We ran DFT-r2SCAN on GeO₈Ti₃ (space group C222, orthorhombic) and found that its maximum longitudinal piezoelectric stress coefficient is 0.31 C/m², its largest longitudinal piezoelectric modulus d is 1.7 pC/N, its maximum shear piezoelectric response d_shear is 5.4 pC/N, its hydrostatic charge coefficient d_h (absolute value) is 0.0 pC/N, its piezoelectric voltage constant g_33 maximized over crystal orientation is 7.0 mV m/N and its maximum piezoelectric coupling k² for the thickness mode is 0.2 %.

We ran DFT-r2SCAN on Al₃CaLaO₇ (space group Cmm2, orthorhombic) and found that its maximum longitudinal piezoelectric stress coefficient is 0.42 C/m², its largest longitudinal piezoelectric modulus d is 4.6 pC/N, its maximum shear piezoelectric response d_shear is 12.3 pC/N, its hydrostatic charge coefficient d_h (absolute value) is 0.2 pC/N, its piezoelectric voltage constant g_33 maximized over crystal orientation is 40.7 mV m/N and its maximum piezoelectric coupling k² for the thickness mode is 0.7 %.

When ordered CdSn₀.₅Si₀.₅P₂ (space group I4̄, tetragonal) is calculated with DFT-r2SCAN, the maximum longitudinal piezoelectric stress coefficient is 0.13 C/m², the largest longitudinal piezoelectric modulus d is 1.3 pC/N, the maximum shear piezoelectric response d_shear is 3.4 pC/N, the hydrostatic charge coefficient d_h (absolute value) is 0.0 pC/N, the piezoelectric voltage constant g_33 maximized over crystal orientation is 11.6 mV m/N and the maximum piezoelectric coupling k² for the thickness mode is 0.1 %.

When Bi₂NiO₆Y (space group R3, rhombohedral) is calculated with r2SCAN+U and HSE06, the maximum longitudinal piezoelectric stress coefficient is 2.35 C/m², the largest longitudinal piezoelectric modulus d is 28.8 pC/N, the maximum shear piezoelectric response d_shear is 56.7 pC/N, the hydrostatic charge coefficient d_h (absolute value) is 6.3 pC/N, the piezoelectric voltage constant g_33 maximized over crystal orientation is 60.0 mV m/N and the maximum piezoelectric coupling k² for the thickness mode is 7.6 %.

When AgCdAlTe3 (space group Cm) is calculated with r2SCAN+rVV10 and r2SCAN, the maximum longitudinal piezoelectric stress coefficient is 0.18 C/m², the largest longitudinal piezoelectric modulus d is 3.9 pC/N, the maximum shear piezoelectric response d_shear is 5.7 pC/N, the hydrostatic charge coefficient d_h (absolute value) is 0.3 pC/N, the piezoelectric voltage constant g_33 maximized over crystal orientation is 43.7 mV m/N and the maximum piezoelectric coupling k² for the thickness mode is 0.5 %.

We ran r2SCAN+rVV10 and r2SCAN on Ga₂MgSe₂Te₂ (space group P1, triclinic) and found that its maximum longitudinal piezoelectric stress coefficient is 0.18 C/m², its largest longitudinal piezoelectric modulus d is 3.3 pC/N, its maximum shear piezoelectric response d_shear is 6.5 pC/N, its hydrostatic charge coefficient d_h (absolute value) is 0.6 pC/N, its piezoelectric voltage constant g_33 maximized over crystal orientation is 38.1 mV m/N and its maximum piezoelectric coupling k² for the thickness mode is 0.5 %.

When AlCa₂InO₅ (space group Cmc2₁, orthorhombic) is calculated with DFT-r2SCAN, the maximum longitudinal piezoelectric stress coefficient is 0.98 C/m², the largest longitudinal piezoelectric modulus d is 15.2 pC/N, the maximum shear piezoelectric response d_shear is 15.4 pC/N, the hydrostatic charge coefficient d_h (absolute value) is 10.8 pC/N, the piezoelectric voltage constant g_33 maximized over crystal orientation is 110 mV m/N and the maximum piezoelectric coupling k² for the thickness mode is 6.9 %.

We ran r2SCAN+rVV10 and r2SCAN on Ag₂BeSiTe₄ (space group I4̄, tetragonal) and found that its maximum longitudinal piezoelectric stress coefficient is 0.09 C/m², its largest longitudinal piezoelectric modulus d is 1.8 pC/N, its maximum shear piezoelectric response d_shear is 5.8 pC/N, its hydrostatic charge coefficient d_h (absolute value) is 0.0 pC/N, its piezoelectric voltage constant g_33 maximized over crystal orientation is 19.1 mV m/N and its maximum piezoelectric coupling k² for the thickness mode is 0.1 %.

We ran r2SCAN+U and HSE06 on CrMgO₇P₂ (space group C2, monoclinic) and found that its maximum longitudinal piezoelectric stress coefficient is 0.82 C/m², its largest longitudinal piezoelectric modulus d is 6.9 pC/N, its maximum shear piezoelectric response d_shear is 18.7 pC/N, its hydrostatic charge coefficient d_h (absolute value) is 0.6 pC/N, its piezoelectric voltage constant g_33 maximized over crystal orientation is 47.5 mV m/N and its maximum piezoelectric coupling k² for the thickness mode is 2.8 %.

When O₆SnTeZn (space group P321, trigonal) is calculated with DFT-r2SCAN, the maximum longitudinal piezoelectric stress coefficient is 0.14 C/m², the largest longitudinal piezoelectric modulus d is 1.2 pC/N, the maximum shear piezoelectric response d_shear is 3.5 pC/N, the hydrostatic charge coefficient d_h (absolute value) is 0.0 pC/N, the piezoelectric voltage constant g_33 maximized over crystal orientation is 11.5 mV m/N and the maximum piezoelectric coupling k² for the thickness mode is 0.1 %.

When IrO₆SrTi (space group P312, trigonal) is calculated with r2SCAN and HSE06, the maximum longitudinal piezoelectric stress coefficient is 0.55 C/m², the largest longitudinal piezoelectric modulus d is 5.4 pC/N, the maximum shear piezoelectric response d_shear is 10.8 pC/N, the hydrostatic charge coefficient d_h (absolute value) is 0.0 pC/N, the piezoelectric voltage constant g_33 maximized over crystal orientation is 16.9 mV m/N and the maximum piezoelectric coupling k² for the thickness mode is 0.5 %.

We ran r2SCAN+U and HSE06 on Sc2HfVO6 (space group R3) and found that its maximum longitudinal piezoelectric stress coefficient is 0.28 C/m², its largest longitudinal piezoelectric modulus d is 1.7 pC/N, its maximum shear piezoelectric response d_shear is 3.1 pC/N, its hydrostatic charge coefficient d_h (absolute value) is 0.1 pC/N, its piezoelectric voltage constant g_33 maximized over crystal orientation is 12.3 mV m/N and its maximum piezoelectric coupling k² for the thickness mode is 0.2 %.

We ran r2SCAN+rVV10 and r2SCAN on Ag2GeTe2S (space group Cmc21) and found that its maximum longitudinal piezoelectric stress coefficient is 0.38 C/m², its largest longitudinal piezoelectric modulus d is 6.0 pC/N, its maximum shear piezoelectric response d_shear is 10.4 pC/N, its hydrostatic charge coefficient d_h (absolute value) is 4.3 pC/N, its piezoelectric voltage constant g_33 maximized over crystal orientation is 38.7 mV m/N and its maximum piezoelectric coupling k² for the thickness mode is 1.2 %.

We ran r2SCAN and HSE06 on AlGd₃NiS₇ (space group P6₃, hexagonal) and found that its maximum longitudinal piezoelectric stress coefficient is 0.91 C/m², its largest longitudinal piezoelectric modulus d is 12.1 pC/N, its maximum shear piezoelectric response d_shear is 12.9 pC/N, its hydrostatic charge coefficient d_h (absolute value) is 4.2 pC/N, its piezoelectric voltage constant g_33 maximized over crystal orientation is 85.0 mV m/N and its maximum piezoelectric coupling k² for the thickness mode is 5.6 %.

We ran r2SCAN+rVV10 and r2SCAN on BiSSbTe₂ (space group R3m, rhombohedral) and found that its maximum longitudinal piezoelectric stress coefficient is 0.25 C/m², its largest longitudinal piezoelectric modulus d is 7.7 pC/N, its hydrostatic charge coefficient d_h (absolute value) is 4.5 pC/N, its piezoelectric voltage constant g_33 maximized over crystal orientation is 41.9 mV m/N, its maximum piezoelectric coupling k² for the thickness mode is 0.6 % and its highest thickness-shear piezoelectric coupling K² is 0.3 %.

We ran DFT-r2SCAN on N₂O₃Zr₃ (space group Cmc2₁, orthorhombic) and found that its maximum longitudinal piezoelectric stress coefficient is 0.65 C/m², its largest longitudinal piezoelectric modulus d is 2.2 pC/N, its maximum shear piezoelectric response d_shear is 3.2 pC/N, its hydrostatic charge coefficient d_h (absolute value) is 2.6 pC/N, its piezoelectric voltage constant g_33 maximized over crystal orientation is 12.6 mV m/N and its maximum piezoelectric coupling k² for the thickness mode is 0.7 %.